Calculations on TaNb2 (space group I4/mmm, No. 139) (in the unit cell of TaMo2) with DFT (PBEsol) yield an elastic constant C13 of 207.7 GPa, an elastic constant C33 of 377.9 GPa, an elastic constant C44 of 46.43 GPa, a Drude plasma energy (mean over directions) of 9.186 eV, a Drude plasma energy (in the basal plane) of 9.472 eV and a Drude plasma energy (along c) of 8.585 eV.
Calculations on AlB2-type YB2 (space group P6/mmm) with DFT (PBEsol) yield an elastic constant C13 of 86.58 GPa, an elastic constant C33 of 350.5 GPa, an elastic constant C44 of 171.9 GPa, a Poisson's ratio (Hill average) of 0.144, a longitudinal speed of sound in a polycrystal of 8.666 km/s and a transverse speed of sound in a polycrystal of 5.588 km/s.
Calculations on TiTaCN (space group P4/mmm, No. 123) with DFT (PBEsol) yield an elastic constant C13 of 132.3 GPa, an elastic constant C33 of 715.7 GPa, an elastic constant C44 of 172.2 GPa, a Drude plasma energy (mean over directions) of 7.604 eV, a Drude plasma energy (in the basal plane) of 7.652 eV and a Drude plasma energy (along c) of 7.505 eV.
Calculations on TaRu2Al (space group P4/mmm) with DFT (r2SCAN) yield an elastic constant C13 of 144.1 GPa, an elastic constant C33 of 456.9 GPa, an elastic constant C44 of 120.2 GPa, a Poisson's ratio (Hill average) of 0.269, a longitudinal speed of sound in a polycrystal of 6.015 km/s and a transverse speed of sound in a polycrystal of 3.383 km/s.
With DFT (PBEsol), we obtain for defect chalcopyrite HgGa2Se4 (space group I-4) an elastic constant C13 of 30.57 GPa, an elastic constant C33 of 54.57 GPa, an elastic constant C44 of 29.53 GPa, a Poisson's ratio (Hill average) of 0.266, a longitudinal speed of sound in a polycrystal of 3.217 km/s and a transverse speed of sound in a polycrystal of 1.816 km/s.
With DFT (PBEsol), we obtain for BeZnS2 (space group P-4m2) an elastic constant C13 of 67.18 GPa, an elastic constant C33 of 133.3 GPa, an elastic constant C44 of 60.66 GPa, a Poisson's ratio (Hill average) of 0.274, a longitudinal speed of sound in a polycrystal of 6.565 km/s and a transverse speed of sound in a polycrystal of 3.664 km/s.
With DFT (PBEsol), we obtain for KTiS2 (space group P-3m1, No. 164) an elastic constant C13 of 35.15 GPa, an elastic constant C33 of 139.2 GPa, an elastic constant C44 of 36.40 GPa, a Drude plasma energy (mean over directions) of 3.074 eV, a Drude plasma energy (in the basal plane) of 3.697 eV and a Drude plasma energy (along c) of 1.004 eV.
With DFT (PBE), we obtain for TiAlN2 (space group P-4m2, No. 115) an elastic constant C13 of 145.8 GPa, an elastic constant C33 of 277.8 GPa, an elastic constant C44 of 97.90 GPa, a Poisson's ratio (Hill average) of 0.309, a longitudinal speed of sound in a polycrystal of 9.009 km/s and a transverse speed of sound in a polycrystal of 4.734 km/s.
Calculations on GaAl2SbAs2 (space group I-4m2, No. 119) with DFT (PBEsol) yield an elastic constant C13 of 47.26 GPa, an elastic constant C33 of 97.03 GPa, an elastic constant C44 of 44.50 GPa, a Poisson's ratio (Hill average) of 0.265, a Vickers hardness (empirical estimate) of 5.365 GPa and a longitudinal speed of sound in a polycrystal of 5.028 km/s.
With DFT (PBEsol), we obtain for TiAgAl2 (space group P-6m2, No. 187) an elastic constant C13 of 71.61 GPa, an elastic constant C33 of 231.3 GPa, an elastic constant C44 of 70.60 GPa, a Drude plasma energy (mean over directions) of 3.781 eV, a Drude plasma energy (in the basal plane) of 4.397 eV and a Drude plasma energy (along c) of 2.058 eV.
Calculations on GeSi3 (space group R3m, No. 160) with DFT (PBEsol) yield an elastic constant C13 of 39.43 GPa, an elastic constant C33 of 182.9 GPa, an elastic constant C44 of 53.76 GPa, a Poisson's ratio (Hill average) of 0.223, a Vickers hardness (empirical estimate) of 8.987 GPa and a longitudinal speed of sound in a polycrystal of 7.268 km/s.
Calculations on VNbCS (space group R3m, No. 160) with DFT (PBEsol) yield an elastic constant C13 of 148.4 GPa, an elastic constant C33 of 339.3 GPa, an elastic constant C44 of 98.40 GPa, a Drude plasma energy (mean over directions) of 4.038 eV, a Drude plasma energy (in the basal plane) of 4.607 eV and a Drude plasma energy (along c) of 2.543 eV.
With DFT (PBEsol), we obtain for TaSiN2 (space group P3m1, No. 156) an elastic constant C13 of 170.3 GPa, an elastic constant C33 of 439.3 GPa, an elastic constant C44 of 122.8 GPa, a Drude plasma energy (mean over directions) of 3.147 eV, a Drude plasma energy (in the basal plane) of 3.705 eV and a Drude plasma energy (along c) of 1.503 eV.
With DFT (LDA), we obtain for In2AlP2As (space group I-4m2, No. 119) an elastic constant C13 of 57.94 GPa, an elastic constant C33 of 101.2 GPa, an elastic constant C44 of 45.96 GPa, a Poisson's ratio (Hill average) of 0.293, a Vickers hardness (empirical estimate) of 5.344 GPa and a longitudinal speed of sound in a polycrystal of 5.136 km/s.
Calculations on Al4P3As (space group R3m, No. 160) with DFT (PBEsol) yield an elastic constant C13 of 44.47 GPa, an elastic constant C33 of 159.8 GPa, an elastic constant C44 of 38.78 GPa, a Poisson's ratio (Hill average) of 0.274, a Vickers hardness (empirical estimate) of 6.663 GPa and a longitudinal speed of sound in a polycrystal of 7.222 km/s.
With DFT (PBEsol), we obtain for TiTaGe2 (space group P4mm, No. 99) an elastic constant C13 of 97.03 GPa, an elastic constant C33 of 360.3 GPa, an elastic constant C44 of 64.64 GPa, a Drude plasma energy (mean over directions) of 5.389 eV, a Drude plasma energy (in the basal plane) of 5.954 eV and a Drude plasma energy (along c) of 4.025 eV.